Calculations on V5B2Si (I4/mcm) (-1.6% biaxial strain in the (100) plane) with r2SCAN yield a density of states within about 0.4 eV of the Fermi level of 0.424 states/eV per atom, an energy relative to the unstrained cell of 10.21 meV/atom and a mean in-plane stress, positive in tension of -9.356 GPa.